{"compound": "NaCl", "space_group": "P-1, #2", "method": "r2SCAN", "net spin moment [μB per atom]": 0.00}
{"compound": "Mn3Cs2O4", "space_group": "Ibam, #72", "method": "r2SCAN+rVV10", "maximum magnetic moment on an individual atom [μ_B]": 3.85, "saturation magnetization [T]": 0.00, "energy gain of the FM state over the most stable alternative spin configuration [meV per magnetic atom]": -236.9}
{"compound": "InMnAgTe3", "space_group": "Cm, #8", "method": "HSE06", "calculated minimum direct band gap [eV]": 1.31}
{"compound": "VF4", "space_group": "Fdd2, #43", "method": "r2SCAN+U+rVV10", "current spin polarization along the optimal direction [%]": 0.0, "max. AM spin splitting [eV]": 0.00, "average altermagnetic spin splitting [eV]": 0.000, "energy gain of the most stable altermagnetic configuration over the lowest non-altermagnetic one [meV per magnetic atom]": -4.6}